First-principles data

Calculations on Ti5C2N3 (#139) (uniaxial strain ε = +3% along [001]) with DFT-PBE yield a volume of 10 Å³ per atom. With DFT (LDA), we obtain for Bi3Tl5 (#140) (uniaxial strain ε = +0.75% along [100]) a volume of 29 Å³ per atom. Calculations on In2PAs (R3m) with PET-OMAD-S (machine-learned potential) yield a volume of 27 Å³ per atom. With MACE-MPA-0 (machine-learned potential), we obtain for CoRu (#164) a volume of 13 Å³ per atom. Calculations on Ga3NPAs (#8) with PET-MAD-S 1.6 (machine-learned potential) yield a volume of 18 Å³ per atom. Calculations on Hf3N2S3 (#189) with PET-OMAD-S (machine-learned potential) yield a volume of 15 Å³ per atom. Calculations on RbLiPb2Cl6 (P4/mmm) (at 3 GPa) with DFT-PBE yield a volume of 33 Å³ per atom. Calculations on In2Ga2SeTe3 (Fmm2) (-2.25% biaxial strain in the (001) plane) with PET-OMAD-S+D3(BJ) (machine-learned potential) yield a volume of 25 Å³ per atom.